At the rev-vdW-DF2 level, the reaction Mo(PF3)6* → Mo(PF3)5* + PF3* on Si-terminated tetragonal MoSi2(112) precovered with 15.7 Si per nm² (1.65 nm² cell) (remark: the surface itself rearranges; the layer rearranges into a lower form than its reference; the search may have missed a lower arrangement of the layer; the layer is metastable) shows a Mo–P distance in the transition state, breaking bond of 3.40 Å, a TS imaginary mode frequency with a frozen slab (absolute value) of 49 cm-1, a net Bader charge of the adsorbate at the transition state of -0.34 e and a zero-point vibrational energy correction to the forward reaction barrier of -0.05 eV.